tetragonal ordered MgIn₀.₅Ga₀.₅ (No. 123), neutral indium-on-magnesium antisite, 32-atom supercell / LDA / density of states within about 0.4 eV of the Fermi level 0.376 states/eV per atom
tetragonal ScIrCoB₂ (No. 119), neutral iridium vacancy, vs. pure elements, 25 atoms/cell / MS-B86bl (remark: doubtful: it includes the strain energy of another functional's geometry) / formation energy 3.48 eV
hexagonal ZnTe (No. 181) / HSE12 / calculated widest gap near the Fermi level 1.765 eV / calculated gap between filled and empty levels 1.765 eV; vs lab value: ZnTe (F-43m): band gap = 2.26 eV (bulk)
Ag2MnF6 (C2/m) / LDA / largest spin moment on one atom 2.930 μB
Ag2RuBr6 (R-3), sheet, 1 layer / PBEsol+DMFT / largest lasting moment of a d shell in the paramagnet 1.812 μB / largest instantaneous moment of a d shell 2.193 μB
orthorhombic TaNb₂WP₄ (No. 25), neutral niobium-on-tungsten antisite, 32-atom supercell / r2SCAN / density of states within about 0.4 eV of the Fermi level 0.305 states/eV per atom
orthorhombic CoNi₂B (110) surface (No. 63), 10.3 Å thick layer / MACE-MPA-0 (machine-learned potential) / surface energy 2.69 J/m²
Mg₂Al₂S₂Se₃, two-dimensional structure / HISS / electron affinity 2.77 eV
hexagonal Zr₂BTe (112̄0) surface (No. 194), 5.4 Å thick layer / HSE06 (remark: doubtful: it includes the strain energy of another functional's geometry) / surface energy 1.92 J/m²
orthorhombic HfCrP (No. 62) / PBEsol / magnetic moment 0.30 μB per atom
Ti3Nb2Al2 (R-3m), (10-11) surface, 7.6 Å film / HSE06 / calculated band gap 0.00 eV
LaAu5Ga2Sn (P4/mmm) / PBEsol / density of states within about 0.4 eV of the Fermi level 0.394 states/eV per atom
MoCrC2 (P63/mmc) / PBEsol / formation energy -0.06 eV per atom
tetragonal ordered ZnS₀.₄Te₀.₆ (No. 119), mercury substitutional on zinc (next to 4 S), 1 out of 15 / vdW-DF2 / calculated widest gap near the Fermi level 0.781 eV / calculated gap between filled and empty levels 0.781 eV
trigonal LaPt₄Ni (No. 162), neutral lanthanum vacancy (next to 6 Ni and 12 Pt), 36-atom supercell / r2SCAN / density of states within about 0.4 eV of the Fermi level 0.767 states/eV per atom
hexagonal Ta₂S₃ (No. 182), niobium substitutional on tantalum (site 1 of 3), 1 out of 24 / r²SCAN+SOC / density of states within about 0.4 eV of the Fermi level 0.440 states/eV per atom
rhombohedral Sr₃Sn₂GeF₁₈ (No. 155) / GAM / formation energy -3.13 eV per atom
hexagonal Mg₃Y₃Au₂Al (No. 189), neutral magnesium vacancy, 27-atom supercell / r2SCAN / density of states within about 0.4 eV of the Fermi level 0.596 states/eV per atom
Ti8Al3 (C2/m), In substituting for Al (next to 12 Ti), 1 in 9 / HSE06 / substitution energy 0.37 eV
orthorhombic Ca₃ZnO₄ (No. 31), nitrogen substitutional on oxygen (site 3 of 3), 1 out of 16 / r2SCAN / net spin moment of the cell 1 μB / largest spin moment on one atom 0.694 μB
tetragonal NaPoSe₂ (101) surface (No. 141), 5.3 Å thick layer / r2SCAN / surface energy 0.30 J/m²
hexagonal Ti₄GaC₃ (No. 194), niobium substitutional on titanium (3-fold site), x_Nb = 3.12% / HSE06 / density of states within about 0.4 eV of the Fermi level 0.193 states/eV per atom
tetragonal Fe₅PtPd₄ (No. 123), lithium substitutional on palladium (site 1 of 2), x_Li = 25% / LDA / density of states within about 0.4 eV of the Fermi level 0.904 states/eV per atom / spin polarisation near the Fermi level -47.12 % / net spin moment of the cell 14.73 μB / largest spin moment on one atom 2.762 μB
Ag3ZnIn8 (Pm-3m), (111) surface, 7.5 Å film / HSE06 (remark: doubtful: it includes the strain energy of another functional's geometry) / surface energy 0.54 J/m²
trigonal ZrTi₄NbN₆ (No. 156), neutral zirconium-on-niobium antisite, vs. pure elements, 48 atoms/cell / r²SCAN+D3(BJ) (remark: doubtful: the cells may differ in a second way, such as a distortion that only some of them made, so their differences needn't come from the stated change) / formation energy -1.48 eV
orthorhombic Fe₅Si₃ (No. 65) / r2SCAN / formation energy -0.21 eV per atom; vs lab value: Fe5Si3 (P63/mcm): formation enthalpy = -244.8 kJ/mol
tetragonal Rb₂PtBr₂I₄ (No. 139), sulfur substitutional on bromine, 1 out of 8 / r²SCAN+D3(BJ) / substitution energy 2.00 eV
tetragonal PtPb₃Bi (No. 136), neutral lead vacancy (4-fold site), 40-atom supercell / PBEsol / density of states within about 0.4 eV of the Fermi level 0.438 states/eV per atom
Cd4STe3 (Pmm2), Sb substituting for Te (site 2 of 2), 1 in 12 / PET-OMAD-S+D3(BJ) (machine-learned potential) / substitution energy 1.36 eV
tetragonal Ir₃Ni (100) surface (No. 139), 3.7 Å thick layer / PBEsol / work function 5.60 eV
Fe3CoNi6 (P21/m), (010) surface, 6.0 Å film / r²SCAN+rVV10 (remark: doubtful: it includes the strain energy of another functional's geometry) / surface energy 2.50 J/m²
cubic MgAuIn (No. 216), silver substitutional on indium, 1 out of 16 / r2SCAN / density of states within about 0.4 eV of the Fermi level 0.405 states/eV per atom